Q: What does HSE12s give for In$_{5}$As$_{2}$Sb$_{3}$ (C2/m, monoclinic)?
A: The calculated energy gap is 0.00 eV.
As measured, InAs0.4Sb0.6 (alloy, F-43m) has an optical gap of 0.1 eV (298 K, approximate composition of gap minimum; may be raised by Moss-Burstein shift, optical absorption).

Task: estimate the r²SCAN result for Ca$_{6}$AlFeO$_{2}$ (Fm-3m, cubic).
Answer: calculated energy gap 0.00 eV